PBEsol gives Au5Ag [P-62m] a second-order elastic constant C33 of 225.8 GPa, a second-order elastic constant C44 of 25.96 GPa, a VRH Poisson's ratio of 0.410, a longitudinal wave velocity of the polycrystalline aggregate of 3.387 km s⁻¹, a transverse wave speed c_T in a polycrystalline solid of 1.321 km s⁻¹ and a θ_D from elastic constants of 173.7 K.

SevenNet-l3i5 (machine-learned potential) predicts that SrIrIn [Pnma] has an enthalpy of formation of -0.38 eV/atom.

r2SCAN predicts that ZrTiN2 [Cm] has an enthalpy of formation of -1.89 eV/atom.

rSCAN gives HfMn3Ga8 [P3m1] an electronic density of states near the Fermi level (within about 0.4 eV) of 0.395 states/eV per atom, a spin polarisation in the vicinity of the Fermi level of -10.48 % and a maximum site-projected spin moment of 3.958 Bohr magnetons.

PBEsol+DMFT predicts that Fe2Pt2MnNi2 [C2/m] has a maximum long-time d-shell magnetic moment in the paramagnetic phase of 3.471 Bohr magnetons and an instantaneous d-shell moment (maximum over sites) of 3.655 Bohr magnetons.

PBEsol predicts that ZrNbCN [P4/mmm] has an atomic volume of 11.4 Å3/atom.

PET-OMat-S (machine-learned potential) gives Lu2SbBi [R-3m] an enthalpy of formation of -0.85 eV/atom.

optB88-vdW predicts that Sr2S3 [P-1] (remark: doubtful) has a CBM effective mass of 0.44 m0.